(0001) surface of β-Si3N4 terminated by Cl (6.0 nm⁻²) and NH (6.0 nm⁻²), etch step (*N)2(*NH)SiCl + HF(g) + H2O(g) → (*N)2SiClF + *NH2 + H2O(g) (HF breaking the Si-N back bond (to *NH), with H2O as the proton's relay), 1.50 nm² slab model / transition-state theory on RPBE//r²SCAN+rVV10 (remark: r2SCAN+rVV10 missed its lab check on barriers; a lower path may exist; the path runs on past a lower adduct) / log₁₀[k(25 °C)/s⁻¹] for reaction from the adsorbed complex -41.5
α-cristobalite SiO2(101) with 4.9 single silanols per nm², reaction O-H* + BCl3 + H2O → O-BCl2* + HCl + H2O (first ligand exchange), 1.63 nm² cell / transition-state theory on HSE06-D3(BJ)//r²SCAN+rVV10 with a ωB97M-V cluster correction (remark: r2SCAN+rVV10 missed its lab check on barriers; the products lie above the transition state) / log10 of the rate constant of crossing the barrier from an intermediate in s⁻¹, 100 °C 7.3 / log10 of the rate constant of crossing the barrier from an intermediate in s⁻¹, 200 °C 8.8 / log10 of the rate constant of crossing the barrier from an intermediate in s⁻¹, 300 °C 9.7 / log10 of the rate constant of crossing the barrier from an intermediate in s⁻¹, 400 °C 10.4
otherwise uncovered (110) GaAs at a lateral lattice strain of +1.5%, reaction CH3* + H* → CH4(g) (recombinative desorption) at two bonded surface atoms (Ga-CH3 and As-H), lateral cell area of 1.39 nm² / transition-state theory on ωB97M-V//r²SCAN+rVV10 (remark: r2SCAN+rVV10 missed its lab check on barriers; a higher saddle may lie on the way) / log10[k(400 °C)/s⁻¹] -0.3 / log10[k(550 °C)/s⁻¹] 2.2 / log10[k(700 °C)/s⁻¹] 3.9
bare Ge(100), with buckled dimers (p(2×2)), reaction SiCl4 → SiCl3* + Cl* (dissociative adsorption), 1.28 nm² cell / transition-state theory on HSE06-D3(BJ)//r²SCAN+rVV10 (remark: r2SCAN+rVV10 missed its lab check on barriers) / lg(k/s⁻¹), adsorbed state → TS, at 300 °C 8.4 / lg(k/s⁻¹), adsorbed state → TS, at 400 °C 8.9
hydroxylated wurtzite ZnO(0001), with 5.6 bridging OH per nm², reaction OH* + N2H4 → NHNH2* + H2O (surface group's replacement), 1.08 nm² cell / transition-state theory on HSE06-D3(BJ)//r²SCAN+rVV10 (remark: not checked against measurements; a more strongly bound state lies off this path; the polar slab has an unscreened field; the product isn't quite the equation's; the products lie above the transition state) / lg(k/s⁻¹), adsorbed state → TS, at 100 °C 11.4 / lg(k/s⁻¹), adsorbed state → TS, at 200 °C 11.6 / lg(k/s⁻¹), adsorbed state → TS, at 300 °C 11.7 / lg(k/s⁻¹), adsorbed state → TS, at 400 °C 11.8
Ta(110) bearing 0.8 terrace Br per nm², etch step *TaBr + *Br → TaBr2(g) (the Ta is an adatom, and takes Br from the terrace), A = 1.23 nm² per surface cell / transition-state theory on r²SCAN+rVV10 (remark: not checked against measurements; the products lie above the transition state) / lg(k/s⁻¹) for passage over the barrier at 25 °C 0.9 / lg(k/s⁻¹) for passage over the barrier at 250 °C 5.9 / lg(k/s⁻¹) for passage over the barrier at 600 °C 8.5
clean Cu(100), reaction N2H4 → NH2* + NH2* (dissociative adsorption), lateral cell area of 1.01 nm² / transition-state theory on r²SCAN+rVV10 (remark: this method missed its lab check on barriers) / lg(k/s⁻¹), adsorbed state → TS, at 100 °C 3.8 / lg(k/s⁻¹), adsorbed state → TS, at 200 °C 6.0 / lg(k/s⁻¹), adsorbed state → TS, at 300 °C 7.4 / lg(k/s⁻¹), adsorbed state → TS, at 400 °C 8.4
clean 2×1 surface of pseudomorphic Si0.5Ge0.5(001) with the Si in-plane lattice parameter (in-plane strain −2.0%), reaction Se (adatom) + Si (top layer) → Se (top layer) + Si (adatom) (an adatom's exchange into the top layer), lateral cell area of 2.36 nm² / transition-state theory on HSE06-D3(BJ)//r²SCAN+rVV10 (remark: not checked against measurements; one random arrangement of the alloy) / log10[k(400 °C)/s⁻¹] 0.3 / log10[k(600 °C)/s⁻¹] 3.2 / log10[k(800 °C)/s⁻¹] 5.0 / log10[k(1000 °C)/s⁻¹] 6.3